Computed values

compound & space group & system & functional & remark & result \\
\hline
aluminium (Al) & Fm-3m & substitutional Pd on the Al site at the 1/2⟨110⟩ edge dislocation, 1/2⟨110⟩(111) slip system, dislocation line along ⟨112⟩, one defect every 9.8 Å along the dislocation & DFT (PBEsol) & the same calculation in r2SCAN missed its lab check & E$_b$ to the dislocation, positive if attractive 0.19 eV \\
gas-phase reaction BCl2(NMe2) → BCl(NMe2) + Cl & - & - & r²SCAN-D4//PBE0-D3(BJ) & not checked against measurements & BDE at 298 K 485.9 kJ/mol \\
Ag$_2$BaGe$_2$ & I4/mmm & at the r2SCAN equilibrium geometry & LAK & - & average Fermi velocity 8.16 ×10⁵ m/s \\
C2(ads) → 2 C(ads) on Ni(111) & - & - & RPBE//rev-vdW-DF2 & not checked against measurements & reaction energy at infinite separation of the adsorbed species 0.51 eV \\